Calculated properties

In6Ni4La (space group I-42m) / r2SCAN / NN Ni–In separation: 2.57 Å / NN La–Ni separation: 3.28 Å
C16H12CoN6S2 (space group C2/c) / r2SCAN+rVV10 / main component V_zz of the EFG tensor at Co: -11.4 ×10²¹ V/m² / quadrupole asymmetry parameter for cobalt: 0.64 / modulus of the cobalt nuclear quadrupole coupling e²Qq/h: 115 MHz / highest Co NQR frequency: 23.7 MHz / main component V_zz of the EFG tensor at S: 21.2 ×10²¹ V/m² / quadrupole asymmetry parameter for sulfur: 0.14
Al3Sc5Sr (space group P63/mcm) / r2SCAN / E_form: -0.21 eV/atom
Pt8Pd2Ge (space group C2/m) / r2SCAN / real part of the relative permittivity at 633 nm: -16 / ε_2 at 633 nm: 26
Tl(NH3)2Cl (space group C2/c) / r2SCAN+rVV10 shifted to the HSE06 gap / refractive index n (λ → ∞): 1.82 / electronic contribution to the dielectric constant: 3.32 / RI at 589 nm: 1.87 / double refraction at long wavelengths: 0.038 / birefringence at 589 nm: 0.042 / reciprocal dispersive power: 22
Bi4Hg3Sb2 (space group P-1) / r2SCAN+rVV10 / Hg 5d PDOS at E_F (states/eV/Hg atom): 0.009 / Bi 6s PDOS at E_F (states/eV/Bi atom): 0.021 / Bi 6p PDOS at E_F (states/eV/Bi atom): 0.31 / Sb 5s PDOS at E_F (states/eV/Sb atom): 0.032 / Sb 5p PDOS at E_F (states/eV/Sb atom): 0.28
Nb4AgGaC2 (space group P-6m2) / r2SCAN / E_form: -0.44 eV/atom
Cd2BiNaCl8 (space group P2/m) / r2SCAN+rVV10 / occupied Cl 3p band centre relative to the VBM: -1.62 eV
C54 TiGe2 / r2SCAN / interband imaginary permittivity ε″ at 3 eV: 21 / interband imaginary permittivity ε″ at 5 eV: 16
Al4AuAg3Y2 (space group P-4m2) / r2SCAN / spectral position of the reflectivity minimum: 540 nm / reflectance R(λ_dip): 41 %
HfH2P2O6 (space group P-3m1) / r2SCAN+rVV10 / E_form: -2.36 eV/atom
La2SrTe4 (space group Imma) / r2SCAN+rVV10 / atomic volume: 40.0 Å³ per atom